## Sr3MgIr2O9 (P-3m1, No. 164)
r²SCAN results
states at the Fermi level per eV per atom of its element (Sr 4d): 0.020
states at the Fermi level per eV per atom of its element (Ir 5d): 0.57
states at the Fermi level per eV per atom of its element (O 2p): 0.12

## KPtS2O9 (P-1, No. 2)
r²SCAN results
states at the Fermi level per eV per atom of its element (Pt 5d): 0.89
states at the Fermi level per eV per atom of its element (S 3p): 0.002
states at the Fermi level per eV per atom of its element (O 2p): 0.22

## Y3TiPd12 (P4/mmm, No. 123)
r²SCAN results
unscreened plasma energy of free electrons: 3.76 eV
lowest plasmon: 9.45 eV
sunlight absorbed by an opaque piece: 48 %
daylight through a 10 nm film: 20 %
width of hyperbolic range: 0.00 eV
mean interband ε2 from 800 to 2500 nm: 13

## Ag3TaF8 (C2/c, No. 15)
r²SCAN shifted to the HSE06 gap results
refractive index at long wavelengths: 1.68
electronic permittivity: 2.83
refractive index at 589 nm: 1.70
birefringence at long wavelengths: 0.017
birefringence at 589 nm: 0.018
Abbe number: 48